Simulation summary

1. near-interface dangling-bond defect on a Si atom bonded to three other Si atoms, in HfO2/SiO2 on (001) silicon, 0.6 Å into the Si from interface 4, the lower (001) face of Si against SiO2, total charge 0, reaction: Si-H + H2O → Si-OH + H2: r²SCAN+rVV10 (remark: one path at one site in one model; an end point may not be fully relaxed; not checked against measurements) energy of the transition state relative to the neutral passivated site alone and H2O in the gas 1.54 eV
2. ZrO2:Mg (Pca2₁, 3.12% cation-site substitution, 1.56% of O sites vacant for charge balance), epitaxially strained to the (111) plane of the polar phase at -2% biaxial strain, in its own lowest-energy orientation, single Zr31MgO63 SQS: r²SCAN (remark: not checked against measurements) energy relative to the polar Pca21 film 0.0 meV per formula unit
3. gaseous ZrCpCl3, 10 Pa in 100 Pa N2: unimolecular rate theory on CCSD(T)//PBE0-D3(BJ) (remark: the same calculation in ωB97M-V missed its lab check on main-group rates) log10 of an upper bound on the total one-step unimolecular decomposition rate in s⁻¹ (100 °C) -39.5, log10 of an upper bound on the total one-step unimolecular decomposition rate in s⁻¹ (200 °C) -27.1, log10 of an upper bound on the total one-step unimolecular decomposition rate in s⁻¹ (300 °C) -19.1, log10 of an upper bound on the total one-step unimolecular decomposition rate in s⁻¹ (400 °C) -13.4, temperature at which an upper bound on the total one-step unimolecular decomposition rate reaches 0.01 s⁻¹ 775 °C
4. HNEtMe adsorbed on bare monoclinic HfO2(-111), 0.76 intact molecules per nm²: r²SCAN+rVV10 deformation energy of the surface 0.22 eV, deformation energy of the adsorbate 0.07 eV, interaction energy of the deformed adsorbate and surface -1.98 eV, nonlocal dispersion term of the adsorption energy -0.41 eV
5. amorphous SiO2 with 4.1 OH per nm², reaction O-H* + Hf(NMe2)4 → O-Hf(NMe2)3* + HNMe2 (Hf(NMe2)4 = tetrakis(dimethylamido)hafnium) at a full inhibitor layer of butylphosphonic acid (bound by BuPO3H2 + OH* → PC4H10O3* + H2O; 3.4 per nm²), less one molecule per cell,, 1.45 nm² cell: rev-vdW-DF2//r²SCAN+rVV10 (remark: not checked against measurements; one patch of a glass that a learned potential made; the slab has a lower form) reaction energy (from the separated reactants to the adsorbed products) -0.69 eV
6. CuAl2 (I4/mcm), Ag_Cu: PBEsol on r²SCAN geometries (remark: not checked against measurements) solution energy (against bulk Ag and bulk Cu) 0.73 eV
7. P substituting for Si at the coincidence interface of tetragonal MoSi2(110) with Si-terminated 3C-SiC(111), one solute atom per 0.71 nm², matched at 4:9 surface cells, rotated by 0.1°, SiC strained by -2% and -2.3%: GGA-PBEsol (remark: not checked against measurements; an idealized interface, with no sites tried inside the SiC) segregation energy from a substitutional site in bulk MoSi2 (negative if bound) (most stable site) -0.60 eV
8. amorphous Si3N4 with 4.3 NH2 and 4.3 NH per nm², HfCl4 adsorbed, 1.16 nm² cell: rev-vdW-DF2//r²SCAN+rVV10 (remark: not checked against measurements; one patch of a glass that a learned potential made; the slab has a lower form) molecular adsorption energy (negative if bound) -1.84 eV
9. the reaction TaCl5* → TaCl4* + Cl* on Al-terminated Al3Ta(110): rev-vdW-DF2 (remark: this method missed its lab check; the program warned about an electronic state) activation barrier from the adsorbed reactant 0.28 eV, energy of the transition state relative to the gas-phase reactant -2.02 eV
10. 4H-SiC, F_C-V_Si complex, hk configuration, Si(h) and C(k) sites, total magnetic moment 1 μ_B for q = +2 and 2 μ_B for q = +1: HISS (remark: may be a broken-symmetry spin state; such values missed their lab check) emission width at 0 K (electron capture at charge +2) 0.35 eV, emission width at 0 K (hole capture at charge +1) 0.35 eV
11. AlN (wurtzite), B content 4.17% and Gd content 4.17% of cation sites, fully relaxed Al44B2Gd2N48 supercell, one special quasi-random structure: r²SCAN static permittivity perpendicular to c (at fixed strain) 8.60, static permittivity along c (at fixed strain) 9.83
12. Te-doped Si3Ge (P-4m2, 1.5×10²¹ cm⁻³, 12.5% of Ge sites substituted), neutral dopants arranged periodically in an ordered alloy, fixed undoped r2SCAN cell, without spin-orbit interaction: LAK on r²SCAN geometries (remark: not checked against measurements; the sampled k-points may miss some valleys) Fermi level above the conduction band edge (undoped host with as many electrons in jellium) 0.664 eV